First-principles data

We ran HSE06 on CrRaS2 (P4/nmm) and found that its magnetic moment is 1.00 μB/atom.

When Ni5Pt4 (I4/mmm) is calculated with HSEsol (remark: doubtful: the cells may be in different spin or electronic states, so their differences needn't come from the stated change), the magnetic moment is 0.70 μB/atom.

We ran r2SCAN+SOC on WMoBa2O6 (Fm-3m) and found that its magnetic moment is 0.20 μB/atom.

We ran r2SCAN on the (001) surface of IrNiO4 (P2/c) (7.5 Å film) and found that its magnetic moment is 0.19 μB/atom.

We ran r2SCAN on AgFe2S3 (P2_1/c) and found that its magnetic moment is 0.79 μB/atom.

When Ru5Co3Ni2 (Amm2) is calculated with r2SCAN, the magnetic moment is 0.72 μB/atom.

We ran PBEsol on the (110) face of ZnAgGd2 (P4/mmm) (7.6-Å-thick slab) and found that its magnetic moment is 3.66 μB/atom.

When a 2D sheet of TiCl3 (C2/c) (2 ML) is calculated with r2SCAN+D3(BJ), the magnetic moment is 0.25 μB/atom.

When the (110) face of xenotime HoPO4 (4.9-Å-thick slab) is calculated with r2SCAN+SOC, the magnetic moment is 0.66 μB/atom.

When NbCrSrBaO6 (F-43m) is calculated with PBEsol+U (remark: not the ground state), the magnetic moment is 0.30 μB/atom.

We ran HSE06 on the (010) surface of Ag2Cr2SiS6 (C2/m) (15.4 Å film) (remark: not the ground state) and found that its magnetic moment is 0.55 μB/atom.

When FePdNi4 (C2/m) is calculated with r2SCAN, the magnetic moment is 1.05 μB/atom.

We ran r2SCAN on CuPdCo2O (P4/mmm) (remark: doubtful: the cell isn't fully relaxed) and found that its magnetic moment is 0.66 μB/atom.

When the (100) face of FeZr3 (Cmcm) (4.9-Å-thick slab) is calculated with PBEsol, the magnetic moment is 0.21 μB/atom.

We ran r2SCAN on the (010) face of Zn8Pt2Mn (Immm) (10.5-Å-thick slab) (remark: not the ground state) and found that its magnetic moment is 0.35 μB/atom.

When the (11-20) face of AlCo (P3m1) (4.0-Å-thick slab) is calculated with HSE03, the magnetic moment is 0.93 μB/atom.